DFT results

crystal, method, result
O hopping along O-V(for Si⁴⁺)-CH2(for O) in amorphous SiO2 with an oxygen vacancy (around 63: Si-O-Si 127° and 147°), HSE06, energy change ΔE of the diffusion jump -3.64 eV; migration energy 0.18 eV
O* on +1%-strained Ir_ML/Ru/Ir(111), "BEEF-vdW (Quantum ESPRESSO, free layers: 2, k points: 12, layers: 4)", adsorption energy of oxygen at a coverage of 1/4 ML -1.50 eV; work function change at 1/4 ML 0.13 eV
a Σ13(510) grain boundary in Cu with O in hole 1, r2SCAN, grain boundary expansion 0.483 angstrom; specific resistance 0.489 fΩ m²
"a-Ti0.50Si0.50/Si interface model 14 with Sb_Si in plane 5 (site 1, 4 Si in the first shell)", "r2SCAN (our DFT code, unrelaxed, k points: 4, spin orbit: False)", segregation energy relative to the bulk -0.01 eV; change in electron Schottky barrier height -0.785 eV
"As hop at a rough Si(001)–SiO2 boundary (path Si²⁺-O-Si⁴⁺, across 15, θ(Si-O-Si) = 142°)", "HSE06 (VASP, on relaxed structures, arrangements: 3)", formation energy referenced to the atom in crystalline Si 1.67 eV
"a-Ti0.33Si0.67/Si interface model 2 with In_Si in plane 3 (site 4, 4 Si in the first shell)", r2SCAN, volume change on adding the dopant 2.22 Å3; residual energy after dopant removal 0.00038 eV; absolute value of the volume change that persists after the dopant is removed 0.039 Å3
O adsorbed on monolayer Rh on Ir(111) after exposure to 1000 L of O2 at 250 K, kinetic Monte Carlo on BEEF-vdW (Quantum ESPRESSO), θO 0.51 ML
oxygen on a monolayer of Re on W(110) at -3% strain, "BEEF-vdW (VASP, free layers: 2, k points: 12, layers: 4)", adsorption energy of oxygen at a coverage of 1/4 ML -3.13 eV; adsorption energy of oxygen on increasing the coverage from 1/4 to 1/2 ML -2.94 eV
"As for Si in plane 5 (site 1, with 4 Si as neighbours) at a contact of amorphous Ti0.50Si0.50 on Si, sample 11", "r2SCAN (VASP, unrelaxed, k points: 4)", segregation energy relative to the bulk -0.23 eV; change in electron Schottky barrier height -0.567 eV
O on W(110) under +6% strain, the mean of r2SCAN and BEEF-vdW, adsorption energy of oxygen at a coverage of 1/4 ML -4.24 eV; perpendicular O–substrate stretch at θ = 1/4 ML 459 cm-1; swap energy of the two topmost layers of the oxygen-covered surface 0.00 eV atom⁻¹
"substitutional Se on Si site 8 of plane 5, with 4 Si nearest neighbors, in wide sample 1 of an amorphous Ti0.50Si0.50 contact to Si", "HSE06 (VASP, unrelaxed)", segregation energy relative to the bulk -0.27 eV; change in electron Schottky barrier height -0.474 eV
oxygen on a monolayer of Ni on Co on Ni(111) at +2% strain, HSE06 (our DFT code), adsorption energy of oxygen at a coverage of 1/4 ML -2.31 eV; work function change at 1/4 ML 1.46 eV
Σ17(410) copper grain boundary with carbon segregated to interstitial site 3, "r2SCAN (CP2K, on a learned potential's structure, mesh ang: 28, transmission mesh ang: 130)", specific resistance 0.519 fΩ m²
"gallium dopant occupying germanium site 3 in atomic plane 1, surrounded by 1 Ti, 2 Ge and 1 Si atoms, in sample 2 of the interface between Si0.5Ge0.5 and amorphous Ti0.33(Si,Ge)0.67", "r2SCAN (our DFT code, on VASP's structure, k points: 4)", segregation energy relative to the bulk -0.16 eV; change in electron Schottky barrier height 0.124 eV
"Sb for Si in plane 2 (site 3, with 1 Ti, 2 Ge and 2 Si as neighbours) at a contact of amorphous Ti0.62(Si,Ge)0.38 on Si0.5Ge0.5, sample 2", r2SCAN, volume change on adding the dopant 6.12 Å3; residual energy after dopant removal -0.023 eV; absolute value of the volume change that persists after the dopant is removed 3.6 Å3
O on Au(111) under +2% strain, "BEEF-vdW (VASP, free layers: 3, k points: 12, layers: 6, spin orbit: False)", adsorption energy of oxygen at a coverage of 1/4 ML -0.15 eV; perpendicular O–substrate stretch at θ = 1/4 ML 314 cm-1
"lithium hopping along the O-Si⁴⁺-O unit at site 30, with Si-O-Si bond angles of 161° and 154°, in model A of the SiO2/Si(001) interface (net charge +1)", "r2SCAN (VASP, relaxed, cutoff ev: 650, force limit: 0.015)", migration energy 0.92 eV
a Σ11(332) grain boundary in Rh with C in hole 1, "HSE06 (our DFT code, on a learned potential's structure, coarse mesh)", E_seg per defect -0.0900 eV
Ru (11-22) GB whose interstitial sites 1 and 3 are occupied by C and O solutes respectively, "r2SCAN (VASP, on a learned potential's structure, cutoff ev: 450, mesh ang: 32, semicore: True)", E_seg per defect -0.78 eV; grain-boundary energy γGB -0.27 J m-2
Al(SiH3) insertion into H3Si-SiH3, "CCSD(T) (PySCF, basis: cc-pV(T+d)Z)", insertion barrier height 43.61 kJ/mol
Al(CH3) insertion into H3Si-PH2, MP2 (Psi4), entrance-channel well depth 13.48 kJ/mol; insertion barrier height 44.79 kJ/mol; energy of reaction -145.32 kJ/mol
"wide sample 9 of the a-Ti0.50(Si,Ge)0.50/Si0.5Ge0.5 contact stack with B in place of Si in the film (site 4, coordination shell of 3 Ti, 1 Ge and 2 Si)", "r2SCAN (VASP, relaxed, k points: 3)", segregation energy relative to the bulk -0.23 eV; change in electron Schottky barrier height 0.044 eV; volume change on adding the dopant -7.09 Å3
"substitutional Ga on Si site 3 of plane 5, with 4 Si nearest neighbors, in wide sample 3 of an amorphous Ti0.50Si0.50 contact to Si", "r2SCAN (VASP, relaxed, k points: 3)", segregation energy relative to the bulk -0.7 eV; change in electron Schottky barrier height 0.395 eV; volume change on adding the dopant 1.69 Å3
"a-Ni0.50Si0.50/Si interface model 1 with B_Si in plane 3 (site 1, 4 Si in the first shell)", a tunnelling model on HSE06 with spin–orbit coupling, log₁₀[ρc/(Ω cm²)] -9.26